DFT results

## otherwise H-terminated Si(110), band of the antisymmetric deformation of SiH3 bonded to Si (2 modes per cell) at the reacting site after the step SiH4(g) → SiH3* + H* (at two bonded surface atoms (bare Si and bare Si)), 1.3 nm² per periodic cell
GGA-PBEsol results
remark: the product may have lower forms
intensity-weighted band centre (harmonic): 882 1/cm

## hydroxylated (101) face of α-cristobalite SiO2 with 4.9 OH nm⁻² present as single silanols, band of the antisymmetric Hf-O stretch of O bonded to C and Hf (one mode per cell) at the reacting site after the step O-H* + Hf(OMe)4 → O-Hf(OMe)3* + MeOH, 1.6 nm² per periodic cell
rev-vdW-DF2 results
remark: such values missed their lab check in r2SCAN+rVV10; the product may have lower forms; less sure, as it couples to atoms that were held
harmonic wavenumber: 453 1/cm